Task: estimate the DFT (r2SCAN) result for Ga₂Ru₂La₇ (space group Imm2, orthorhombic).
Answer: nearest neighbours (La–Ru) 2.66 Å and nearest neighbours (La–Ga) 3.08 Å

Task: estimate the DFT (r2SCAN) result for GaAuMgY (space group F4̄3m, cubic).
Answer: nearest neighbours (Mg–Au) 2.98 Å, nearest neighbours (Y–Au) 2.98 Å and nearest neighbours (Y–Ga) 2.98 Å